{"formula": "3C-silicon carbide", "case": "K_C, defects of charge +3 at 1×10²⁰ cm⁻³, 300 K, single-mode relaxation time approximation, no scattering by free electrons or holes", "xc": "r2SCAN + T-matrix and Boltzmann transport", "remark": "this method missed its lab check on dopants that give free carriers; the defect's scattering is probably a little low; may not be converged in the phonon mesh", "frequency below which phonons carry 50% of the heat [THz]": 2.1, "mean free path below which phonons carry 50% of the heat [nm]": 1800}
{"formula": "wurtzite AlN", "sg": "P63mc", "case": "Re on Al's site, charge +2, 2 unpaired electrons, no free-carrier scattering, 1e20 defects/cm³, 300 K, relaxation-time approximation", "xc": "r2SCAN + T-matrix and Boltzmann transport", "remark": "this method missed its lab check on dopants that give free carriers; the defect's scattering is probably a little low; leaves out scattering by the defect's spin or reorientation", "frequency below which phonons carry 50% of the heat [THz]": 6.8, "mean free path below which phonons carry 50% of the heat [nm]": 46}